Computed values

r2SCAN run on rhombohedral BaAgBe2Cl8 (R-3, no. 148) finished: energy of formation = -1.65 eV per atom
r2SCAN run on PdAuSe4 (C2/m) finished: states at Fermi level with spin-orbit coupling = 0.35 per eV per atom
r²SCAN+rVV10 run on orthorhombic LiAgCuBr4 (Imma, no. 74) finished: energy above hull = 51 meV/atom, cohesive energy = 2.87 eV/atom, density = 4.91 g/cm³
r²SCAN shifted to the HSE06 gap run on orthorhombic Ag2HgSiSe2S2 (Fmm2, no. 42) finished: calculated onset above band gap = 0.27 eV, onset of direct absorption at 10 per μm = 2.43 eV, direct absorption at 589 nm = 5.7 per μm, efficiency of an ideal solar cell 0.5 μm thick by direct absorption = 23.7 %
r²SCAN+rVV10 run on Ag2In2Se3S (C2) finished: elastic constant (C46) = 0.4 GPa
r²SCAN+rVV10 run on orthorhombic CsLaTeBr2 (Cmcm, no. 63) finished: hole mass (along b) = 8.0 m_e, hole mass (along a) = 14 m_e, hole mass (along c) = 16 m_e
r2SCAN run on orthorhombic perovskite PbRuO3 (Pnma, no. 62) finished: states at Fermi level with spin-orbit coupling = 0.28 per eV per atom
r²SCAN+rVV10 run on hexagonal CaZn3Sb3 (P63/m, no. 176) finished: volume = 28.9 Å³ per atom